Computed values

formula, case, theory, remark, shortest bond from adsorbate N to surface Ta [Å]
"pyridine adsorbed on bare θ-TaN(0001), ending in Ta", "intact molecule, surface coverage 1.12 nm^-2", rev-vdW-DF2, "the surface is metastable, as it has a lower form", 2.12